Calculated properties

DFT (r2SCAN) run on ScAl (Pm-3m), Ti migration by the vacancy mechanism, on Sc's site, paired with a vacancy of Sc (remark: not checked against measurements) finished: solute-vacancy binding energy (positive if they attract) = 0.13 eV
DFT (r2SCAN) run on cubic OsAl (Pm-3m), Sb diffusion by exchange with a vacancy, substitutional on the Os site, paired with V_Os (remark: not checked against measurements) finished: solute-vacancy binding energy (positive if they attract) = 0.34 eV